Task: estimate the r2SCAN+rVV10 result for Ge2As2Te5 (space group P-3m1) (-1.2% (0001) biaxial strain).
Answer: calculated energy gap 0.37 eV